DFT results

[DD-RSH-CAM] ordered NaNbSe₁.₅S₀.₅ in P3m1, neutral S vacancy defect (VS), 32-atom simulation cell: calculated largest eigenvalue gap in the neighborhood of the Fermi level = 0.771 eV, calculated electronic gap between occupied and empty levels = 0.771 eV
[HSE] ordered In₀.₅Al₀.₅BN₂ in Pm, neutral Al-on-In antisite defect (AlIn), 32-atom simulation cell: calculated largest eigenvalue gap in the neighborhood of the Fermi level = 3.933 eV, calculated electronic gap between occupied and empty levels = 3.933 eV
[HSE] CrMnF₅ in C2/c: calculated largest eigenvalue gap in the neighborhood of the Fermi level = 3.852 eV, calculated electronic gap between occupied and empty levels = 3.852 eV, maximum atom-resolved spin moment = 4.399 μB
[GW (G₀W₀@r2SCAN)] Ba₇F₁₂Cl₂ in P6̄, Br substitutional on Cl (BrCl) (18-fold site), 1/4 substitution: calculated largest eigenvalue gap in the neighborhood of the Fermi level = 8.813 eV, calculated electronic gap between occupied and empty levels = 8.813 eV
[GGA-PBEsol] ordered InGa₀.₅Al₀.₅O₃ in P1: calculated largest eigenvalue gap in the neighborhood of the Fermi level = 1.407 eV, calculated electronic gap between occupied and empty levels = 1.407 eV
[GGA-PBEsol] IrK₂RbH₆ in Fm3̄m, Sr substitutional on Rb (SrRb), 1/4 substitution: calculated largest eigenvalue gap in the neighborhood of the Fermi level = 2.333 eV, calculated electronic gap between occupied and empty levels = 0.000 eV
[r2SCAN0] Zn₃K₂O₄ in C2/c, neutral Zn vacancy defect (VZn) (site 1 of 2), 36-atom simulation cell: calculated largest eigenvalue gap in the neighborhood of the Fermi level = 2.667 eV, calculated electronic gap between occupied and empty levels = 1.258 eV, cell spin magnetic moment = 2 μB, maximum atom-resolved spin moment = 0.609 μB
[BLYP] zinc silicate-V: calculated largest eigenvalue gap in the neighborhood of the Fermi level = 2.687 eV, calculated electronic gap between occupied and empty levels = 2.687 eV; vs lab value: Zn2SiO4 (willemite, R-3): band gap = 5.4 eV